{"formula": "(101)-oriented alpha-cristobalite SiO2 with 4.9 Q3 Si-OH surface sites per nm²", "case": "band of the symmetric Si-O stretch of O bonded to C and Si (mixed with the motion of the slab's own bonds; the lower in wavenumber of 2 such; one mode per cell) at the reacting site after the step O-H* + SiPh(OMe)3 → O-SiPh(OMe)2* + MeOH, cell covering 1.6 square nanometres", "xc": "GGA-PBEsol", "remark": "not checked against measurements; the product may have lower forms; less sure, as it couples to atoms that were held; rough, from few k-points", "IR intensity per cell summed over both in-plane directions [km/mol]": 93}
{"formula": "Si(001)-(2×1) surface terminated with hydrogen except at the reaction site", "case": "band of the symmetric Si-H stretch of SiH3 bonded to Ge (2 modes per cell) at the reacting site after the step Si2H6(g) → SiH3* + SiH3* (at the two atoms of one dimer (bare Ge and bare Ge)), cell covering 2.4 square nanometres", "xc": "GGA-PBEsol", "remark": "not checked against measurements; the product may have lower forms; rough, from few k-points", "IR intensity per cell summed over both in-plane directions [km/mol]": 57}
{"formula": "β-Si3N4(0001) with 6.0 NH2 and 6.0 NH per nm²", "case": "band of the bend of CH bonded to two C and Hf (the 4th highest in wavenumber of 5 such; 2 modes per cell) at the reacting site after the step N-H* + HfCp(NMe2)3 → N-Hf(C5H5)(NMe2)2* + HNMe2, 1.5 nm² cell", "xc": "rev-vdW-DF2", "remark": "not checked against measurements; the product may have lower forms", "IR intensity per cell with the field normal to the surface [km/mol]": 3.2}